zinc-blende GaAs, H_i–S_As complex, charge 0, atom: As with 4 Ga at 2.42 to 2.46 Å, 2.9 Å from the defect
functional: PBEsol ΔSCF on r²SCAN geometries
remark: such values missed their lab check; one k-point can split like atoms by about 0.3 eV
As 3d core-electron binding energy shift (ΔCEBE) relative to the pristine lattice: -0.13 eV

SiBr4 + HN(CH3)2 → SiBr3N(CH3)2 + HBr (gas-phase protonolysis)
functional: PBE0-D3(BJ)//ωB97X-D3(BJ)
remark: the same calculation in ωB97M-V missed its lab check on activation energies
activation enthalpy ΔH‡ at 298 K for the singlet pathway from isolated reactants: 9.5 kJ mol⁻¹

subsurface B interstitial in W(110), B coverage of 1.8 atoms/nm², most favorable site 2.15 to 4.3 Å beneath the surface
functional: rev-vdW-DF2
remark: this method missed its lab check on pure metals
incorporation energy of B with μ_B = E(BH3) − 3/2 E(H2) (gas-phase molecules, negative when exothermic): 0.95 eV
relative energy (on-surface boron taken as zero): 2.14 eV

the gas-phase protolysis SnCl4 + H2O2 → Sn(OOH)Cl3 + HCl
functional: r²SCAN-D4//ωB97X-D3(BJ)
remark: the same calculation in ωB97M-V missed its lab check on activation energies; the saddle lies below the separated products
activation enthalpy ΔH‡ at 298 K for the singlet pathway from isolated reactants: 41.7 kJ mol⁻¹